Q: What does HSE06+BSE give for Cs₂NaAlCl₆ in Fm3̄m?
A: The binding energy of the first direct exciton is 1.068 eV and the BSE refractive index at 589 nm is 1.804.

Task: estimate the G0W0+BSE result for zircon-type TiSiO₄.
Answer: binding energy of the first direct exciton 0.464 eV, lowest bright exciton energy 4.590 eV and BSE refractive index at 589 nm 2.290